crystal  system  theory  remark  cant angle of the chains from the surface normal [deg]
bare (-111) surface of the monoclinic polymorph of HfO$_{2}$  ordered monolayer of the amine C10H6F17N (R-NH2 → RNH2*, R = 1H,1H,2H,2H-perfluorodecyl), 2.29 molecules per nm², 1 per cell  rev-vdW-DF2  this kind of calculation missed its lab check; such tilts were far too large  56